ordered Ba$_{0.5}$Sr$_{0.5}$O$_{2}$ (Cmmm, #65)
functional: r2SCAN
longest distance from Sr to its first shell of neighbours: 2.715 Å

SrMoF$_{6}$ (I4/m, #87), under uniaxial strain of -1% in the [110] direction
functional: r2SCAN
remark: doubtful: the cells may differ in a second way, such as a distortion that only some of them made, so their differences needn't come from the stated change
longest distance from Sr to its first shell of neighbours: 2.433 Å

KSrI3 (Cmcm), at 2 GPa
functional: r2SCAN
longest distance from Sr to its first shell of neighbours: 3.232 Å
change in volume: -9.811 %

SrCa$_{5}$O$_{6}$ (C2/m, #12), biaxial ε$_{∥}$ = -0.5%, (001) plane
functional: r2SCAN
longest distance from Sr to its first shell of neighbours: 2.495 Å
strain normal to the (001) plane: 0.298 %

Sr$_{3}$Al$_{2}$As$_{4}$ (C2/c, #15), at 0.5 gigapascals
functional: r2SCAN
longest distance from Sr to its first shell of neighbours: 3.981 Å
change in volume: -0.997 %